First-principles data

(10-11)[1-210] symmetric tilt grain boundary in AlB2-type TiB2 by r²SCAN → nearest-neighbor B-B distance (shortest) 1.73 Å, nearest-neighbor B-Ti distance (shortest) 2.30 Å, nearest-neighbor Ti-Ti distance (shortest) 2.71 Å